Compound  Symmetry  System  Functional  Remark  Result
F_O-doped TiO$_{2}$ anatase (I41/amd) at 1.56% O-site occupancy (9.1×10^20 cm^-3)  -  neutral dopants in a periodic supercell, undoped r2SCAN lattice parameters, without SOC  r²SCAN  the same calculation in HSE06 missed its lab check  Drude effective mass in the c direction of the dopant-free host with the same number of electrons in rigid bands 6.14 mₑ; optical effective mass for E ⊥ c (pure host, rigid bands, equal electron count) 0.615 mₑ
initially bare hexagonal La2O3(0001), after adsorbing 11.6 HBr per nm²  -  removal of one surface atom as LaBr3(g), 1.20 nm² cell  r²SCAN+rVV10  not checked against measurements; a rebuilt layer, which a real surface needn't reach; an upper bound  removal energy of the most easily removed site found, with surface species providing any ligands 6.08 eV
a-SiO$_{2}$ with 4.1 surface OH sites per nm²  -  etch step (*O)SiCl3 + HCl(g) → *OH + SiCl4(g) (HCl breaking the last Si-O back bond; once the site has reacted with 2 HCl), at the silicon atom that originally has one 1.61 Å Si-O bond and 2.01, 2.03 and 2.04 Å Si-Cl bonds, losing the 1.61 Å bond, 1.45 nm² per cell  r²SCAN+rVV10  one patch of a glass that a learned potential made; one site of one small amorphous model; the surface is metastable, as it has a lower form  final-state length of the newly formed O–H bond 0.98 Å
Si–Cl bond-breaking reaction of SiH(SiH$_{3}$)$_{2}$–Cl, a cluster model for Si following halogen-based etching, with HF$_{2}$⁻(aq)  -  3 extra explicit H2O, [etchant] = 1 M, associative pathway  PBE0-D3(BJ)/SMD//B3LYP-D4  this method missed its lab check; no saddle was found, so a constrained structure stands in for it  ΔG‡(TS2) with respect to the separated reactants for Si–Cl bond scission at 25 °C 1.1 kJ mol⁻¹
amorphous Ga-Zn oxide (Ga:Zn = 5:1)  -  O atom (bonded to 2 Ga and 1 Zn; 3.90 Å from the defect) at interstitial H (charge -1; as a hydroxyl; nearest metals Ga at 2.5 Å, Zn at 2.6 Å, Ga at 2.7 Å, Zn at 2.8 Å and Ga at 3.0 Å)  r²SCAN  not checked against measurements; a learned potential made the glass; metals trap two of the electrons; without the cell's charged background, about 0.2 eV higher per unit of positive charge; with the core hole its sign may differ  ΔE$_{B}$(O 1s, initial state) with respect to the pristine-film O average 0.08 eV; O 1s BE shift (initial state only, same atom, defective minus pristine) -0.01 eV
freestanding (101)-oriented tetragonal Hf$_{0.5}$Zr$_{0.5}$O$_{2}$ (P42/nmc) thin film with a thickness of 6 cation layers  -  indexed on a 3.6 × 3.6 × 5.2 Å cell, Hf and Zr in alternate planes, with 2 H2O taken up on each face, doped with 2 Y for Hf and 1 O vacancy per 45 Å² cell, dopants in the second cation layer at the face with the higher vacuum level before doping  r²SCAN+rVV10  not checked against measurements; sensitive to the arrangement of H  doping-induced change in the work function difference between faces (initially higher vacuum-level face minus initially lower) 0.43 eV
Mo1 Si2  No. 139  cleavage through a sheet of Mn on Mo sites in the (001) plane, C11b structure, 2.44 Mn per nm² or 1 per 4 primitive cells of the plane, charge-neutral cell, cleaved between atomic planes 1.33 Å apart, Si-terminated on both sides  r²SCAN  not checked against measurements  change in unrelaxed cleavage energy per Mn atom with respect to the pristine crystal -0.55 eV; theoretical cohesive strength for rigid-block separation 34.2 GPa; relative change in peak traction with respect to the pure crystal -3.3 %
amorphous oxide of Ga and Zn in the atomic ratio 1:5  -  Zn atom (bonded to 4 O; 3.47 Å from the defect) at an O vacancy holding one H (charge +1; as H on metal; the missing O was bonded to 1 Ga and 3 Zn; nearest metals Zn at 1.9 Å, Ga at 2.0 Å, Zn at 2.0 Å, Zn at 2.4 Å and Zn at 3.1 Å)  HSE06 on r²SCAN geometries  such values missed their lab check; a learned potential made the glass; the sign means little, as η is near 1  ⁶⁷Zn quadrupolar coupling constant C_Q -31.4 MHz